| formula | symmetry | system | method | result |
|---|---|---|---|---|
| PbSnTe2 | R-3m, #166 | neutral Sn vacancy | r²SCAN+rVV10 | change of the net moment by a vacancy 0.00 μB |
| KWTe2 | P-1, #2 | - | r²SCAN+rVV10 | volume 27 Å³ per atom |
| Sr2YSe3 | I4/mmm, #139 | - | r²SCAN+rVV10 | bulk modulus 58 GPa |
| CaN2 | I4/mmm, #139 | - | r²SCAN | density 2.94 g/cm³; energy above competing phases 8 meV/atom; cohesive energy 4.52 eV/atom |